1. GeSi (R-3m), (11-26) surface: r2SCAN meta-GGA γ_surf 1.27 J/m^2